{"formula": "TiTaRu2", "sg": "P4/mmm, no. 123", "xc": "PBE", "electronic DOS in a window of about ±0.2 eV centered on the Fermi energy [states/eV per atom]": 0.772, "mean magnitude of the group velocity on the Fermi surface [10⁵ m/s]": 3.301}
{"formula": "TiTaAl6", "sg": "Cmmm, no. 65", "case": "-1.5% biaxial strain in the (010) plane", "xc": "r2SCAN", "electronic DOS in a window of about ±0.2 eV centered on the Fermi energy [states/eV per atom]": 0.254, "E(ε) − E(0) [meV per atom]": 7.421, "average in-plane stress (σxx + σyy)/2 (tensile > 0) [GPa]": -5.172}